Calculated properties

We ran SevenNet-0 (machine-learned potential) on a neutral vacant platinum site in hexagonal AgPtSr₂As₂ (P6̄m2) (24-atom cell, from the pure elements) and found that its formation energy is 1.07 eV. When a neutral Al-on-As antisite (site 3 of 7) in Ga4Al3As7 (Cm) (42-atom cell, from the pure elements) is calculated with SevenNet-l3i5 (machine-learned potential), the formation energy is 2.36 eV. When a neutral C vacancy in Hf4C3N (Pm-3m) (32-atom cell, from the pure elements) is calculated with GGA-PBEsol (remark: doubtful: it includes the strain energy of another functional's geometry), the formation energy is 1.54 eV. We ran GGA-PBEsol on a neutral B interstitial in delta-WN (P-6m2) (36-atom cell, W-rich) and found that its formation energy is 3.07 eV. When a neutral tungsten-on-molybdenum antisite (site 1 of 2) in orthorhombic ordered W₀.₂Mo₀.₈C (Amm2) (30-atom cell, from the pure elements) is calculated with GGA-PBEsol, the formation energy is -0.04 eV. We ran GGA-PBEsol on a neutral sulfur-on-copper antisite in tetragonal copper thiogallate (P4/mmm) (32-atom cell, from the pure elements) and found that its formation energy is 1.38 eV. We ran MACE-MPA-0 (machine-learned potential) on a neutral interstitial hydrogen atom in orthorhombic Ca₃GeO (Imma) (30-atom cell, from the pure elements) and found that its formation energy is 0.27 eV. When a neutral vacant sulfur site (site 1 of 3) in hexagonal Ti₆SeS₅ (P6̄m2) (36-atom cell, from the pure elements) is calculated with GGA-PBEsol, the formation energy is 4.39 eV. We ran GGA-PBEsol on a neutral Tl vacancy in TlAlPAs (P3m1) (36-atom cell, from the pure elements) (remark: doubtful) and found that its formation energy is 0.88 eV. When a neutral magnesium-on-zinc antisite in trigonal ZnMg₂O₃ (P3̄m1) (24-atom cell, from the pure elements) is calculated with WC (remark: doubtful: it includes the strain energy of another functional's geometry), the formation energy is -2.72 eV. We ran GGA-PBEsol on a neutral barium self-interstitial in tetragonal Ti₂PbBaO₆ (I4mm) (30-atom cell, from the pure elements) (remark: doubtful) and found that its formation energy is 6.13 eV. When a neutral vacant germanium site (site 3 of 7) in trigonal ordered Ge₀.₈₇₅Si₀.₁₂₅ (P3m1) (32-atom cell, Si-rich) is calculated with GGA-PBE (remark: doubtful: it includes the strain energy of another functional's geometry), the formation energy is 2.00 eV.